iron palladium platinum telluride Fe2PdPtTe8 [C2/m], +2% biaxial strain parallel to (001) / DFT (PBEsol) (remark: doubtful) / distance from tellurium to the closest atom in its first coordination shell: 2.544 angstrom